Task: estimate the LAK on r2SCAN geometries result for a Zn atom (bonded to 5 O at 1.97 to 2.19 Å) in amorphous ternary oxide containing indium and zinc in a mole ratio of 1 to 3 (defect-free, quenched sample 4) (remark: such values missed their lab check; a learned potential made the glass).
Answer: zinc-67 quadrupolar coupling C_Q 21.3 MHz